DFT results

H_i defect in amorphous In-W oxide, cation ratio In:W = 14:1, sample average / HSE06 (relaxed in HSE06) (remark: a learned potential made the glass; not checked against measurements; the RPA puts such levels lower in energy; single trapped electrons weren't searched, and may be lower in hybrids; some of its traps are shallow in r2SCAN, and may ionise in a larger cell) / transition level below conduction band (+1/-1, between each charge's most stable site): -0.80 eV